Hf2TiSnSe8 [C2/m] by LDA (remark: doubtful: it includes the strain energy of another functional's geometry) → excess enthalpy over a mechanical mixture of P-3m1 HfSnSe4 and P-3m1 HfTiSe4 25.29 meV per atom